With CCSD(T)//ωB97X-D3(BJ), we obtain for the gas-phase protolysis Ir(CH2CHCHCH2)Cp + HI → Ir(CH2CHCHCH2)I + CpH (remark: the same calculation in ωB97M-V missed its lab check on transition metals' reaction enthalpies) a molar reaction enthalpy ΔrH at T = 298 K of 87.6 kJ/mol.